With r2SCAN+rVV10, we obtain for the band of the bend of OH bonded to Si (mixed with the Si-O stretch of OH bonded to Si; 2 modes per cell) at the reacting site before the step O-SiMe3* + ZnEt2 → O-ZnEt* + SiMe3Et (earlier: SiMe3(NMe2) binds at O-H and loses NMe2 as HNMe2) on α-cristobalite SiO2(101) with 4.9 single silanols per nm² (1.6 nm² cell) (remark: such values missed their lab check in r2SCAN+rVV10) a lowest harmonic frequency in the band of 889 cm^-1, a harmonic wavenumber of the highest mode in the band of 902 cm^-1, a ν̃_harm (E ⊥ surface) of 902 cm^-1 and a harmonic frequency ω as probed by a surface-parallel IR field of 897 cm^-1.
With r2SCAN+rVV10, we obtain for the band of the N-H stretch of weakly hydrogen-bonded NH bonded to two Si (2 modes per cell) at the reacting site after the step N-H* + N-Hf(NH2)3* → (N)2Hf(NH2)2* + NH3 (earlier: HfCl4 binds at N-H and loses Cl as HCl, then NH3 replaces the grafted group's Cl with NH2, releasing HCl (three times)) on β-Si3N4(0001) covered with NH2 (6.0 nm⁻²) and NH (6.0 nm⁻²) (cell covering 1.5 square nanometres) (remark: such values missed their lab check in r2SCAN+rVV10; the product may have lower forms) a lowest harmonic frequency in the band of 3407 cm^-1 and a harmonic wavenumber of the highest mode in the band of 3442 cm^-1.